Computed values

| compound | space group | system | method | remark | electron effective mass [m_e] |
|---|---|---|---|---|---|
| C4H8CuN2O4 | P21/c | at 2 GPa | rVV10 | doubtful | 3.84 |